Computed values

Calculations on LaBi3O4I4 (space group Amm2) with r2SCAN+rVV10 yield an electron band mass of 0.29 mₑ.